Crystal; Space group; Case; Functional; Remark; Result
AlN; -; Zn_Al–Zn_Al center, charge 0, spin 1, about Cs symmetry, nucleus: Al with 4 N at 1.87 to 1.90 Å, 4.38 Å from the atom with the most spin, mean of 2 alike; hybrid DFT (HSE06); sensitive to the k-mesh; "²⁷Al quadrupolar coupling constant 4.85 MHz; asymmetry parameter of the electric-field-gradient (EFG) tensor 0.48; net spin within the atom's Voronoi cell -0.003 electrons; integrated s spin density inside the atomic PAW sphere -0.003 electrons; site-projected net spin of p character (PAW sphere) -0.004 electrons; atomic d spin population ρd (PAW sphere) 0.003 electrons"
alpha-Al2O3; #167; Hf_Al–V_Al center, charge -3, spin 1/2, about C1 symmetry, nucleus: Al with 6 O at 1.81 to 2.00 Å, 3.42 Å from the atom with the most spin; hybrid DFT (HSE06); the sign means little, as η is near 1; "²⁷Al quadrupolar coupling constant 3.37 MHz; asymmetry parameter of the electric-field-gradient (EFG) tensor 0.99"